Simulation summary

Zr2Rh25 (Immm), close pair by r²SCAN => closest separation of the Zr atom pair 2.974 Å
Y9ZrIn6 (#1), distant dopant pair by r²SCAN => closest separation of the Zr atom pair 5.754 Å
ZrNb5Mo10 (#121), two dopants in close proximity by r²SCAN => closest separation of the Zr atom pair 3.220 Å